First-principles data

r2SCAN+rVV10 gives the reaction O-H* + TiCl4 → O-TiCl3* + HCl (first ligand exchange) on GaAs(110) surface with every top-layer Ga capped by one OH and every top-layer As capped by one H (1.35 nm² simulation cell) a length of the new Ti-O bond in the product of 1.71 Å.